Computed values

crystal	system	functional	remark	largest single-site spin moment (m_max) [μB]
beta-RbCrCl3	(110) slab, 12.0 Å thick layer	r2SCAN+rVV10	not the ground state	3.586